Computed values

Calculations on Mg3PI3 (Pm) with vdW-DF2 yield a ΘD (elastic) of 176.2 K.